HfV2Ta6C6 (Immm), -3.6% biaxial strain in the (010) plane by DFT-PBEsol → energy relative to the unstrained structure 55.73 meV/atom, average in-plane stress (tensile positive) -21.52 GPa
Lu₂SiZn₃ (Fmmm, no. 69) by HISS → volume per atom 18.6 Å³/atom
As₂CaO₈Ti (C2/m, no. 12) by DFT-HSE06 → calculated minimum direct band gap 3.855 eV, median photon energy of the optical transitions 10.61 eV
La6CuAuAl6Si4 (P-62m), +3% biaxial strain in the (0001) plane by DFT-PBEsol → N(E) within ~0.4 eV of E_F 0.492 states/eV per atom, energy relative to the unstrained structure 14.34 meV/atom, average in-plane stress (tensile positive) 3.338 GPa